DFT results

(001) GdRu4Sn6 surface (I-42m, No. 121), 9.8 Å film
functional: DFT (PBEsol)
surface energy γ: 1.6 J/m^2

(110) VO2 surface (Cmcm, No. 63), 14.0 Å film
functional: DFT (PBEsol)
surface energy γ: 1.2 J/m^2

(001) CoGe surface (Pnma, No. 62), 9.1 Å film
functional: HISS
remark: doubtful: it includes the strain energy of another functional's geometry
surface energy γ: 2.1 J/m^2

Au4Cu3 (I4/mmm), (100) surface, 4.4 Å film
functional: EAM (force field)
surface energy γ: 1.6 J/m^2

(010) NiAgIn2 surface (Imm2, No. 44), 10.8 Å film
functional: r2SCAN+rVV10
surface energy γ: 1.2 J/m^2

(110) Ru2Ni2Cu surface (I4/mmm, No. 139), 3.7 Å film
functional: PET-OMat-S (machine-learned potential)
surface energy γ: 2.3 J/m^2

Fe3Ir8 (C2/m), (100) surface, 12.2 Å film
functional: HISS
remark: doubtful: it includes the strain energy of another functional's geometry
surface energy γ: 3.3 J/m^2

(11-20) In2Ga2PSb3 surface (P3m1, No. 156), 8.7 Å film
functional: r2SCAN+D3(BJ)-ATM
surface energy γ: 0.5 J/m^2

(110) Sc3Te2Se2 surface (C2/m, No. 12), 7.4 Å film
functional: hybrid DFT (HSE06)
remark: doubtful: it includes the strain energy of another functional's geometry
surface energy γ: 0.6 J/m^2

TaSn2 (Fddd), (010) surface, 4.9 Å film
functional: DFT (PBEsol)
surface energy γ: 1.3 J/m^2

(101) L10 VIr surface, 8.7 Å film
functional: hybrid DFT (HSE06)
remark: doubtful: it includes the strain energy of another functional's geometry
surface energy γ: 2.4 J/m^2

(110) MgPtAgGa surface (F-43m, No. 216), 4.5 Å film
functional: hybrid DFT (HSE06)
remark: doubtful: it includes the strain energy of another functional's geometry
surface energy γ: 0.8 J/m^2

LiNbO2 (R3m), (11-20) surface, 5.8 Å film
functional: MACE-MPA-0 (machine-learned potential)
surface energy γ: 1.5 J/m^2

(0001) Rh2In3 surface (P-3m1, No. 164), 5.5 Å film
functional: HSEsol
remark: doubtful: it includes the strain energy of another functional's geometry
surface energy γ: 1.2 J/m^2

Cu2CdGeS3Se (Cm), (010) surface, 3.9 Å film
functional: DFT (PBEsol)
surface energy γ: 0.5 J/m^2

(111) Y6Al2N surface (Fm-3m, No. 225), 16.4 Å film
functional: PET-MAD-S 1.6 (machine-learned potential)
surface energy γ: 1.1 J/m^2